compound & symmetry & method & result \\
\hline
Ag2Ga2S3Te & C2 & r²SCAN & hole effective mass m_h* harmonically averaged over directions 0.369 m₀ \\
cubic B4As3P & P-43m & MS1 & hole effective mass m_h* harmonically averaged over directions 0.271 m₀; energy of mixing ΔE_mix (reference states: BP and BAs, both in space group F-43m) 11.82 meV/atom \\